| Crystal | Symmetry | System | Functional | Density ρ [g/cc] | Cohesive energy of the solid [eV/atom] | N(E_F) [per eV per atom] |
|---|---|---|---|---|---|---|
| ThFe₂Si₂ | Fmmm | spin-restricted | r²SCAN | 8.43 | 5.17 | 1.081 |